DFT results

Crystal, Symmetry, Theory, Average nearest-neighbor distance around Ti (CN = 6) [Å]
TaTi2NbO8, Pmmm, r2SCAN, 2.002